First-principles data

Crystal & Symmetry & Functional & Computed minimum direct band gap [eV] \\
\hline
TiZr$_{2}$I$_{6}$ & P2$_{1}$/m & r2SCAN+rVV10 & 0.59 \\